Computed values

MoOF4 + SiH2Cl2 → MoOClF3 + SiH2ClF (gas-phase ligand exchange) by transition-state theory with Eckart tunneling on ωB97M-V//ωB97X-D3(BJ) (remark: not checked against measurements) => log10 of the bimolecular rate constant in cm³/(molecule·s) at 100 °C (high-pressure limit) -21.8, log10 of the bimolecular rate constant in cm³/(molecule·s) at 200 °C (high-pressure limit) -20.2, log10 of the bimolecular rate constant in cm³/(molecule·s) at 300 °C (high-pressure limit) -19.2, log10 of the bimolecular rate constant in cm³/(molecule·s) at 400 °C (high-pressure limit) -18.4
gas-phase reaction H2O + cyclo[OSiH2OSiH2OSiH2OSiH2] → HOSiH2OSiH2OSiH2OSiH2OH, second reactant: a molecular model of a siloxane ring of four Si; surface modeled: silica by transition-state theory with Eckart tunneling on CCSD(T)//ωB97X-D3(BJ) (remark: not checked against measurements) => log10 of the bimolecular rate constant in cm³/(molecule·s) at 100 °C (high-pressure limit) -30.0, log10 of the bimolecular rate constant in cm³/(molecule·s) at 200 °C (high-pressure limit) -26.5, log10 of the bimolecular rate constant in cm³/(molecule·s) at 300 °C (high-pressure limit) -24.2, log10 of the bimolecular rate constant in cm³/(molecule·s) at 400 °C (high-pressure limit) -22.5
the gas-phase oxygen transfer Pt(CH3)2 + N2O → PtO(CH3)2 + N2 by transition-state theory with Eckart tunneling on PBE0-D3(BJ)//ωB97X-D3(BJ) (remark: the same calculation in ωB97M-V missed its lab check on rates) => log10 of the bimolecular rate constant in cm³/(molecule·s) at 100 °C (high-pressure limit) -28.2, log10 of the bimolecular rate constant in cm³/(molecule·s) at 200 °C (high-pressure limit) -24.9, log10 of the bimolecular rate constant in cm³/(molecule·s) at 300 °C (high-pressure limit) -22.7, log10 of the bimolecular rate constant in cm³/(molecule·s) at 400 °C (high-pressure limit) -21.2
gas-phase reaction Si(CH3)3(OCH3) + cyclo[OSiH2OSiH2] → Si(CH3)3(OSiH2OSiH2OCH3), second reactant: a molecular model of a siloxane ring of two Si; surface modeled: silica by transition-state theory with Eckart tunneling on r2SCAN-D4//ωB97X-D3(BJ) (remark: not checked against measurements) => log10 of the bimolecular rate constant in cm³/(molecule·s) at 100 °C (high-pressure limit) -20.3, log10 of the bimolecular rate constant in cm³/(molecule·s) at 200 °C (high-pressure limit) -19.4, log10 of the bimolecular rate constant in cm³/(molecule·s) at 300 °C (high-pressure limit) -18.8, log10 of the bimolecular rate constant in cm³/(molecule·s) at 400 °C (high-pressure limit) -18.3
gas-phase ligand exchange Cu(Me-amd) + Al(CH3)3 → Cu(CH3) + Al(Me-amd)(CH3)2, Me-amd: N,N'-dimethylacetamidinate by transition-state theory with Eckart tunneling on r2SCAN-D4//ωB97X-D3(BJ) (remark: not checked against measurements; in ωB97M-V at 300 °C it's limited by collisions, so only an upper bound; overstated, as the saddle lies below the reactants) => log10 of the bimolecular rate constant in cm³/(molecule·s) at 100 °C (high-pressure limit) -9.5, log10 of the bimolecular rate constant in cm³/(molecule·s) at 200 °C (high-pressure limit) -9.4, log10 of the bimolecular rate constant in cm³/(molecule·s) at 300 °C (high-pressure limit) -9.4, log10 of the bimolecular rate constant in cm³/(molecule·s) at 400 °C (high-pressure limit) -9.4
gas-phase reaction TiCl4 + N2H4 → Ti(NH2NH)Cl3 + HCl by transition-state theory with Eckart tunneling on ωB97M-V//ωB97X-D3(BJ) (remark: this method missed its lab check on rates) => log10 of the bimolecular rate constant in cm³/(molecule·s) at 100 °C (high-pressure limit) -16.0, log10 of the bimolecular rate constant in cm³/(molecule·s) at 200 °C (high-pressure limit) -15.6, log10 of the bimolecular rate constant in cm³/(molecule·s) at 300 °C (high-pressure limit) -15.4, log10 of the bimolecular rate constant in cm³/(molecule·s) at 400 °C (high-pressure limit) -15.1
gas-phase oxidative addition of CH3OH to MoCl4 to form MoH(CH3O)Cl4 by transition-state theory with Eckart tunneling on PBE0-D3(BJ)//ωB97X-D3(BJ) (remark: the same calculation in ωB97M-V missed its lab check on rates; needs a change of spin, so may be far slower; may be far slower at low pressure; a path in another spin may be far faster) => log10 k_HPL (singlet pathway, T = 100 °C, k in cm³/molecule/s) -41.7, log10 k_HPL (singlet pathway, T = 200 °C, k in cm³/molecule/s) -36.0, log10 k_HPL (singlet pathway, T = 300 °C, k in cm³/molecule/s) -32.2, log10 k_HPL (singlet pathway, T = 400 °C, k in cm³/molecule/s) -29.4
gas-phase reaction RuO4 + Si(OH)(NH2)3 → RuO3(OSi(NH2)3)(OH), second reactant: a molecular model of a silanol on nitride; surface modeled: silicon nitride by transition-state theory with Eckart tunneling on PW6B95-D3(BJ)//ωB97X-D3(BJ) (remark: not checked against measurements) => log10 of the bimolecular rate constant in cm³/(molecule·s) at 100 °C (high-pressure limit) -30.6, log10 of the bimolecular rate constant in cm³/(molecule·s) at 200 °C (high-pressure limit) -27.4, log10 of the bimolecular rate constant in cm³/(molecule·s) at 300 °C (high-pressure limit) -25.2, log10 of the bimolecular rate constant in cm³/(molecule·s) at 400 °C (high-pressure limit) -23.7